Computed values

La2MgAu4Al3 in P-4m2 / DFT-r2SCAN / elastic constant (C11): 141 GPa / elastic constant (C12): 52.3 GPa / elastic constant (C13): 80.5 GPa / elastic constant (C33): 126 GPa / elastic constant (C44): 34.8 GPa / elastic constant (C66): 24.9 GPa
monoclinic PaPb2Cs3S6 in C2/m, no. 12 / r²SCAN with spin–orbit coupling / valence spin splitting: 0.00 meV / valence spin splitting coefficient α: 0.00 eV Å / conduction spin splitting: 0.00 meV / conduction spin splitting coefficient α: 0.00 eV Å
AgZn14Al in Amm2 / DFT-r2SCAN / states at the Fermi level per eV per atom of its element (Ag 4d): 0.038 / states at the Fermi level per eV per atom of its element (Zn 3d): 0.005 / states at the Fermi level per eV per atom of its element (Al 3p): 0.32
monoclinic GaIn3K2Br6 in C2/m, no. 12 / r²SCAN+rVV10 / distance to the next valence band: 0.44 eV